With r2SCAN+SOC, we obtain for NpAuRb2O6 (I4/mmm) a valence spin splitting of 0.00 meV, a valence spin splitting coefficient α of 0.00 eV Å, a conduction spin splitting of 0.00 meV and a conduction spin splitting coefficient α of 0.00 eV Å.

Calculations on ScTe3 (P21/m) with r2SCAN+rVV10 yield a field gradient Vzz (Sc) of -1.38 ×10²¹ V/m², a field gradient's asymmetry (Sc) of 0.96, a quadrupole coupling size (Sc) of 7.35 MHz and a highest NQR line (Sc) of 1.42 MHz.

With r2SCAN+rVV10, we obtain for PdFrH (Cmcm) a distance to the next valence band of 0.06 eV.

With r2SCAN shifted to the HSE06 gap, we obtain for TiLu2O5 (C2/c) a refractive index at long wavelengths of 2.08, an electronic permittivity of 4.32, a refractive index at 589 nm of 2.13, a birefringence at long wavelengths of 0.081, a birefringence at 589 nm of 0.087 and a Abbe number of 30.

With r2SCAN+U, we obtain for LiCaWF8 (I-4) an other spins edge below the valence band top of 2.42 eV and an other spins edge above the conduction band bottom of 0.47 eV.

Calculations on Sn2Pt2Sr (C2/m) with r2SCAN yield a plasma frequency of 4.47 eV, a rms Fermi velocity of 7.54 ×10⁵ m/s, a resistivity times mean free path of 19.5 ×10⁻¹⁶ Ω m², a lowest plasma frequency of 4.24 eV, a highest plasma frequency of 4.73 eV and a resistivity times mean free path along best axis of 18.5 ×10⁻¹⁶ Ω m².

Calculations on Ni4CoV3 (I4/mmm) with r2SCAN yield a mean spins with what they induce (Co) of 2.1 μB.

Calculations on IrRuLa2Ge4 (Amm2) with r2SCAN yield a unscreened plasma energy of free electrons of 4.21 eV, a least unscreened plasma energy over polarisations of 2.47 eV, a lowest plasmon of 15.17 eV, a plasmonic quality −ε1/ε2 at 633 nm of 0.10, a sunlight absorbed by an opaque piece of 45 % and a daylight through a 10 nm film of 35 %.

Calculations on Nb2Ni2Zn (P4/mbm) with r2SCAN yield a states at the Fermi level per eV per atom of its element (Nb 4d) of 1.03, a states at the Fermi level per eV per atom of its element (Ni 3d) of 0.52 and a states at the Fermi level per eV per atom of its element (Zn 3d) of 0.015.

With r2SCAN+rVV10, we obtain for SrCoSi (P4/nmm) an absorption of a small sphere in water (400 to 700 nm) of 25 μm²/μm³ and an absorption of a small sphere in water (700 to 1350 nm) of 9.2 μm²/μm³.

With r2SCAN, we obtain for V3SbO9 (Cc) an elastic constant (C44) of 14.7 GPa, an elastic constant (C55) of 10.5 GPa, an elastic constant (C66) of 13.2 GPa, an elastic constant (C15) of -6.8 GPa, an elastic constant (C25) of -0.3 GPa and an elastic constant (C35) of -1.4 GPa.

With HSE06, we obtain for LiYb(CO3)2 (C2/c) a calculated band gap of 3.7 eV.

Calculations on CoBa3ON2 (P4/mmm) with r2SCAN yield a formation energy of -1.2 eV per atom.

With r2SCAN, we obtain for Ba2NiCuP2 (P-6m2) a permittivity at 633 nm (ε1) of 4.9 and a permittivity at 633 nm (ε2) of 8.0.

With r2SCAN+rVV10, we obtain for C20H20CoN2O8 (P-1) a largest spin moment within a sphere of 2.61 μB.

Calculations on Pt8MgY3 (R3m) with r2SCAN yield a mean Bader basin volume (Y) of 14.6 Å³, a mean Bader basin volume (Mg) of 6.9 Å³ and a mean Bader basin volume (Pt) of 21.1 Å³.

Calculations on ordered Na0.5Li0.5Br (I-42d) with r2SCAN+rVV10 yield a volume of 29 Å³ per atom.

With r2SCAN, we obtain for UCe3Li4Se8 (R-3m) a calculated band gap of 0.3 eV.

Calculations on LiCu5Br12 (C2/m) with HSE06 yield a sizes of the largest moments within atomic spheres (Cu) of 0.56 μB and a sizes of the largest moments within atomic spheres (Br) of 0.16 μB.

Calculations on copper(II) fluoride (Cmmm) with r2SCAN+U yield a nearest neighbours (Cu–F) of 1.85 Å.

With r2SCAN, we obtain for AgZr2Ge2 (P4/mbm) a mean interband ε2 from 800 to 2500 nm of 26.

With r2SCAN, we obtain for AlNiY (Pnma) a volume of 18 Å³ per atom.

Calculations on Ga6Mg2Sc (P6/mmm) with r2SCAN yield a reflectance (450 nm) of 73 %, a reflectance (550 nm) of 72 %, a reflectance (633 nm) of 70 % and a reflectance (650 nm) of 70 %.

Calculations on AlZrPt2 (Pnma) with r2SCAN yield an absorption of a small sphere in water (400 to 700 nm) of 12 μm²/μm³ and an absorption of a small sphere in water (700 to 1350 nm) of 4.4 μm²/μm³.

Calculations on Pd6MgLa (P4/mmm) with r2SCAN (remark: metallic, and in good metals electrons carry most of the heat) yield a bulk over shear modulus of 3.43, a longitudinal sound speed of 4.23 km/s, a transverse sound speed of 1.94 km/s, a mean sound speed of 2.19 km/s, a Debye temperature of 253 K and a minimum lattice thermal conductivity of 0.68 W/(m K).

Calculations on TiMg4N4 (P-1) with r2SCAN yield a hole mass (at 45° from a) of 1.7 m_e, a hole mass (at 44° from the normal to the bc plane) of 5.9 m_e and a hole mass (at 18° from b) of 11 m_e.

Calculations on Pd20La3Si6 (Fm-3m) with r2SCAN yield a volume of 16 Å³ per atom.

Calculations on Sn2Mg8Si (C2/m) with r2SCAN yield a mean Bader charge (Mg) of 1.20 e, a mean Bader charge (Sn) of -2.99 e and a mean Bader charge (Si) of -3.34 e.

Calculations on La3ScP5 (P63/mcm) with r2SCAN yield a volume of 22 Å³ per atom.

With r2SCAN+rVV10, we obtain for BiRuY3 (P21/m) a net spin moment (with spin-orbit coupling) of 0.20 μB per formula unit.

With r2SCAN+rVV10, we obtain for InAcCaBr6 (P-31c) an energy above hull of 93 meV/atom, a cohesive energy of 3.86 eV/atom, a density of 4.18 g/cm³ and a formation energy with spin-orbit coupling of -1.897 eV/atom.

With r2SCAN+U+rVV10, we obtain for CdCuCl4 (C2/c) a mean Bader charge (Cu) of 1.02 e, a mean Bader charge (Cd) of 1.21 e and a mean Bader charge (Cl) of -0.56 e.